Q: What does DFT-HSE06 give for a vacancy–Si defect pair (V_N–Si_Al) in wurtzite AlN (P6₃mc, hexagonal) (spin magnetic moments of 0 and 1 μB in charge states 0 and -1, respectively)?
A: The mass-weighted lattice relaxation ΔQ between the 0 and -1 charge states is 1.54 amu^½ Å and the maximum atomic displacement between charge states 0 and -1 is 0.16 Å.

Task: estimate the HISS result for Be on Ga's site next to a vacancy of Ga in wurtzite GaN (P63mc) (net spin 2 μB at charge +2 and 1 μB at charge +1) (remark: the same atoms are lower as another defect).
Answer: mass-weighted lattice relaxation ΔQ between the +2 and +1 charge states 1.95 amu^½ Å and maximum atomic displacement between charge states +2 and +1 0.16 Å